Simulation summary

HfV2Ru5B2 (space group P4/mbm) was studied in DFT (r2SCAN), where its magnetic moment equals 0.0 μB per atom.
Within r²SCAN+rVV10, TaV3Te8 (space group R-3m) is found to have a magnetic moment of 0.4 μB per atom.
Within DFT (r2SCAN), VRhPt4 (space group Cmc21) is found to have a magnetic moment of 0.0 μB per atom.
Cr2CoRu (space group Immm) was studied in DFT (r2SCAN), where its magnetic moment equals 0.0 μB per atom.
Ba4PdBi (space group C2/c) was studied in DFT (r2SCAN), where its magnetic moment equals 0.1 μB per atom.
Within r²SCAN+U, In2CrF6 (space group P-1) is found to have a magnetic moment of 0.0 μB per atom.
Within r²SCAN+U, MgFeO(BO3) (space group Pnma) is found to have a magnetic moment of 0.0 μB per atom.
EuNi5In (space group R-3m) was studied in DFT (r2SCAN), where its magnetic moment equals 0.8 μB per atom.
Within DFT (r2SCAN), Cr2RuIr9 (space group P4/mmm) is found to have a magnetic moment of 0.0 μB per atom.
K4Cr3Cl10 (space group I4/mmm) was studied in r²SCAN+U+rVV10, where its magnetic moment equals 0.7 μB per atom.
Within DFT (r2SCAN), Na2Cu2PuS4 (space group C2/m) is found to have a magnetic moment of 0.0 μB per atom.
Within DFT (r2SCAN), Na2AgPtO4 (space group P2/m) is found to have a magnetic moment of 0.0 μB per atom.
Within DFT (r2SCAN), Ce2VZnAs2O2 (space group P-4m2) is found to have a magnetic moment of 0.6 μB per atom.
EuAt2·2H2O (space group C2/c) was studied in DFT (r2SCAN), where its magnetic moment equals 0.8 μB per atom.
Ag2CrV2Te6 (space group C2/m) was studied in r²SCAN+rVV10, where its magnetic moment equals 0.6 μB per atom.
Y3In3PaSe8 (space group R-3m) was studied in r²SCAN+rVV10, where its magnetic moment equals 0.0 μB per atom.